Compound  Symmetry  Case  Theory  Remark  Result
Cu2SnS2Se  Cmc21  (110) surface, 17.3 Å film  hybrid DFT (HSE06)  -  calculated direct band gap 0.612 eV
InGa5Te3Se3  Cm  -  MACE-MPA-0+D3(BJ) (machine-learned potential)  -  min. optical phonon freq. at Γ (imag. as negative) 37.37 cm⁻¹
Sc8Ag3AuHg2Al2  Cm  -  PET-MAD-S 1.6 (machine-learned potential)  -  mean atomic volume 20.2 A^3/atom
ScTiCu4In2  P4/mmm  -  PBEsol+DMFT  -  calculated electronic band gap 0.00 eV
Mn3Cr5Co  Imm2  -  DFT (r2SCAN)  doubtful  mean atomic volume 12.9 A^3/atom
Lu2MoO6  I-42m  -  DFT-PBEsol  -  mean atomic volume 13.3 A^3/atom
skippenite (Bi2Se2Te)  R-3m  Pt_Bi center, sublattice concentration 1/14  DFT (r2SCAN)  doubtful: it includes the strain energy of another functional's geometry  substitutional energy 1.20 eV
HgSb2  -  (110) film, thickness ≈ 10 Å, Bi substituted for the outermost Sb  hybrid DFT (HSE06)  -  calculated electronic band gap 0.00 eV